## Ni5O8 (space group #10)
r2SCAN+U results
max. atomic moment: 1.65 μ_B
magnetisation μ0M: 0.00 T
energy by which FM order is favored over the best competing order: -83 meV per magnetic atom